DFT results

tetragonal intermetallic MgZrZn in P4/nmm, No. 129 was studied in HSE12s (remark: without LO-TO splitting), where its highest zone-center phonon equals 232 cm-1. Hg2Ge2N3As in C2 was studied in PET-OMat-S (machine-learned potential) (remark: without LO-TO splitting), where its highest zone-center phonon equals 732 cm-1. Within PET-OMat-S (machine-learned potential), hexagonal As3 Ni4 Si1 in P-6m2, No. 187 (remark: without LO-TO splitting) is found to have a highest zone-center phonon of 306 cm-1. Within r2SCAN, orthorhombic CdBe3Te4 (cadmium beryllium telluride) in Pmm2, No. 25 (remark: without LO-TO splitting) is found to have a highest zone-center phonon of 496 cm-1. trigonal C1 S1 Sc1 Y1 in P-3m1, No. 164 was studied in PET-MAD-S 1.6 (machine-learned potential) (remark: without LO-TO splitting), where its highest zone-center phonon equals 580 cm-1. rhombohedral Mg2CdHg4S7 (magnesium cadmium mercury sulfide) in R3m, No. 160 (+0.5% (0001) biaxial strain) was studied in HSE06 (remark: without LO-TO splitting), where its highest zone-center phonon equals 381 cm-1. tetragonal As4 Be2 Si1 Sn1 in I-4, No. 82 (+1.6% (110) biaxial strain) was studied in PBEsol (remark: without LO-TO splitting), where its highest zone-center phonon equals 539 cm-1. Within r2SCAN, trigonal Cd2HgS3 (cadmium mercury sulfide) in P3m1, No. 156 (remark: without LO-TO splitting) is found to have a highest zone-center phonon of 290 cm-1. hexagonal SnNi3Ge2 (tin nickel germanide) in P6/mmm, No. 191 was studied in r2SCAN (remark: without LO-TO splitting), where its highest zone-center phonon equals 288 cm-1. Within r2SCAN+D3(BJ)-ATM, delafossite ScCuO2 in R-3m, No. 166 (-2.4% strain along the [1-100] axis, no transverse cell relaxation) (remark: without LO-TO splitting) is found to have a highest zone-center phonon of 722 cm-1. Within PET-MAD-S 1.6 (machine-learned potential), tetragonal intermetallic ScAuAg in I4mm, No. 107 (-1% uniaxial strain parallel to [110]) (remark: without LO-TO splitting) is found to have a highest zone-center phonon of 218 cm-1. Pt5Ag in Cmmm (on the lattice of Pt5Cu) was studied in MACE-MPA-0 (machine-learned potential) (remark: without LO-TO splitting), where its highest zone-center phonon equals 205 cm-1.